Simulation summary

Task: estimate the DFT (PBEsol) result for the (001) surface of Pt (space group Fm-3m) (7.8 Å film).
Answer: surface energy 2.20 J/m2
In the lab, Pt (Fm-3m) shows a mean surface energy of 2.28 J/m² (solid at melting point).

Q: What does DFT (PBE) give for the (001) surface of B20 CoGe (space group P213) (9.3 Å film)?
A: The surface energy is 1.29 J/m2.

Q: What does DFT (r2SCAN) give for a (010) slab of CdMgO4Zn2 (space group No. 38) (7.9 Å thick film)?
A: The surface energy is 2.63 J/m2.

Task: estimate the DFT (PBE) result for the (111) surface of Au (space group Fm-3m) (9.5 Å film) (remark: doubtful: it includes the strain energy of another functional's geometry).
Answer: surface energy 0.71 J/m2
In experiments on Au (Fm-3m), the mean surface energy is 1.4 J/m² (solid-vapor).

Task: estimate the DFT (PBEsol) result for a (001) slab of Ga3Os (space group No. 136) (10.1 Å thick film).
Answer: surface energy 2.12 J/m2

Task: estimate the DFT (PBEsol) result for a (100) slab of Al3CuLa (space group No. 107) (6.4 Å thick film).
Answer: surface energy 1.45 J/m2

Task: estimate the DFT (PBE) result for a (10-10) slab of dihafnium sulfide (Hf2S) (space group No. 194) (11.6 Å thick film) (remark: doubtful: it includes the strain energy of another functional's geometry).
Answer: surface energy 2.18 J/m2

Task: estimate the rev-vdW-DF2 result for a (010) slab of AsNbPTa (space group No. 44) (3.4 Å thick film) (remark: doubtful: it includes the strain energy of another functional's geometry).
Answer: surface energy 2.05 J/m2

Task: estimate the EAM (force field) result for a (010) slab of Mo4Ta (space group No. 69) (4.5 Å thick film).
Answer: surface energy 2.14 J/m2

Q: What does DFT (PBEsol) give for a (100) slab of AlAsCr2 (space group No. 4) (14.0 Å thick film)?
A: The surface energy is 1.72 J/m2.

Task: estimate the vdW-DF-cx result for the (11-20) surface of InGaZnO4 (space group R3m) (6.6 Å film).
Answer: surface energy 1.32 J/m2

Task: estimate the DFT (PBE) result for a (001) slab of trirutile magnesium ditantalate (18.4 Å thick film) (remark: doubtful: it includes the strain energy of another functional's geometry).
Answer: surface energy 2.02 J/m2

Task: estimate the r2SCAN+D3(BJ) result for the (11-20) surface of BeSiP2 (space group R3m) (5.4 Å film) (remark: doubtful: it includes the strain energy of another functional's geometry).
Answer: surface energy 1.28 J/m2

Q: What does EAM (force field) give for a (010) slab of Al3Cu (space group No. 12) (4.2 Å thick film)?
A: The surface energy is 1.34 J/m2.

Task: estimate the PET-OMAD-S (machine-learned potential) result for a (11-20) slab of AlAsIn2Sb2 (space group No. 156) (9.0 Å thick film).
Answer: surface energy 0.39 J/m2

Q: What does PET-OMAD-S (machine-learned potential) give for a (11-20) slab of AlCTi2 MAX phase (space group No. 194) (7.7 Å thick film)?
A: The surface energy is 2.56 J/m2.